Simulation summary

DFT-PBEsol gives Mo2Ag2CuAl3 (P4mm) a volume of 14.9 Å³/atom.